Simulation summary

formula; case; method; remark; result
C₂H₂ on CsCl-structured RuSi(110), mixed Ru/Si termination; -; optB88-vdW//rev-vdW-DF2; the same calculation in rev-vdW-DF2 missed its lab check; "adsorption energy E_ads (negative = bound) -1.77 eV; formation energy relative to CH₄(g) and H₂(g) 2.66 eV"
gallium monoarsenide (GaAs); Ga vacancy (V_Ga), charge -1, spin 1, about C3v symmetry, nucleus: Ga with 4 As at 2.45 to 2.46 Å, 4.86 Å from the atom with the most spin, mean of 3 alike; r²SCAN on HSE06 geometries; "probably depends on the cell's size; the isotropic part lacks core polarization; in a test radical the isotropic part was over 25% off the all-electron value"; "A_iso(⁶⁹Ga) -6.36 MHz; axial hyperfine coupling constant b of ⁶⁹Ga (with A∥ = a + 2b) -0.19 MHz"
a-HfO₂ (6.7 OH/nm²); 1,2,4-triazole adsorbed, 1.19 nm² cell, gas at 10 Pa; transition-state theory on ωB97M-V//r²SCAN+rVV10; "not checked against measurements; one patch of a glass that a learned potential made"; log10 θ_mol,eq (fractional, non-reactive) at 250 °C 0.0
SiO₂(0001) (α-quartz) with a surface hydroxyl density of 9.7 nm⁻² in the form of geminal silanols; etch step (*O)2Si(OH)2 + HCl(g) + H2O(g) → (*O)2SiCl(OH) + H2O(g) + H2O(g) (HCl replacing OH, with H2O as the proton's relay), 1.44 nm² cell; r²SCAN+rVV10; the saddle covers only a later part of the step; lower-bound estimate of the imaginary harmonic frequency at the transition state 69 cm⁻¹
Σ3 (111)[1-10] symmetric tilt grain boundary in CsCl-type RuAl with interstitial F; one solute atom per 0.62 nm²; r2SCAN meta-GGA; "not checked against measurements; the fracture surfaces are metastable"; "Rice-Wang embrittlement energy per solute atom, signed negative for embrittlers and positive for cohesion enhancers, solute at its lowest-energy site on either fracture surface -2.88 eV; change in the Griffith work of interfacial separation due to the solute (most stable site on either fracture surface) -0.75 J/m2; solute segregation energy to the free surface of RuAl, interstitial bulk reference, most favourable site on either fracture surface (negative favours segregation) -5.30 eV"
gas-phase reaction Zn(C2H5)(dmap) → Zn(C2H5) + dmap; dmap: 1-dimethylamino-2-propoxide; a collision-limit estimate on ωB97M-V//PBE0-D3(BJ) with Lindemann falloff; not checked against measurements; log10 of the upper-bound rate coefficient in s⁻¹ (300 °C, 100 Pa N₂ buffer gas) -16.6
gas-phase dissociative ionization e⁻ + EtCOOH → CH3CH2CO2⁺ (rearranged) + H + 2 e⁻; parent molecule: propionic acid; B2GP-PLYP-D3(BJ)//ωB97X-D3(BJ); this method's mean absolute error is over its lab check's limit; thermodynamic energy threshold E_thr at 0 K 11.54 eV
clean W(110); "reaction Mo(NMe2)4 → Mo(NMe2)3* + NMe2* (Mo(NMe2)4 = tetrakis(dimethylamido)molybdenum) at a full inhibitor layer of acetylacetone (enol) (bound by Hacac → C5H7O2* + ½ H2; 2.7 per nm²), 1.48 nm² cell, gas at 10 Pa"; transition-state theory on optB88-vdW//r²SCAN+rVV10; "not checked against measurements; a structure isn't fully relaxed; from a constrained structure, not a true saddle; its electronic state is in doubt; the final products' energy is unknown; the inhibitors move aside, over an unknown barrier; with estimated vibrations"; "log₁₀ of the net reaction rate per surface site (s⁻¹) at 150 °C, side reactions ignored -64.4; log₁₀ of the net reaction rate per surface site (s⁻¹) at 250 °C, side reactions ignored -53.3; log₁₀ of the net reaction rate per surface site (s⁻¹) at 350 °C, side reactions ignored -45.7"
AlMe3 on H-terminated Ge(100)-(2×1) with one H per dimer atom; coverage 0.78 per nm², intact; RPBE-D3//r²SCAN+rVV10; "not checked against measurements; counts from the monomer, though the vapour can be largely dimers"; adsorption energy (negative if bound) -0.50 eV
an O vacancy near the interface of amorphous HfO2 on amorphous InGaZnO4; 2.4 Å into the amorphous InGaZnO4 from interface 1, at a site bonded to 1 Ga + 2 In + 1 Zn; TASK; "one site in one model; includes a wider rearrangement of the stack; not converged with the cell's size; a lower structure may be missing; the same calculation in HSE06 missed its lab check"; effective correlation energy U_eff at charge state +1 -1.08 eV
the gas-phase dissociative electron attachment e⁻ + RuH(CO)2 → Ru(CO)2 + H⁻; -; CCSD(T)//ωB97X-D3(BJ); not checked against measurements; thermodynamic energy threshold E_thr at 0 K 1.82 eV
OH adsorbed on Ir(111) precovered with 9.7 O per nm²; 1.03 nm² cell; optB88-vdW//rev-vdW-DF2; "the same calculation in rev-vdW-DF2 missed its lab check on clean surfaces; the layer rearranges into a higher form than its reference, and a lower one may exist; the search may have missed a lower arrangement of the layer"; "formation energy relative to H₂O(g) and H₂(g) 0.68 eV; adsorption energy penalty vs. the clean surface (positive = weaker binding) 0.50 eV"